InScN2 (space group P-4m2) / GGA-PBEsol / conduction-band effective mass: 0.27 m0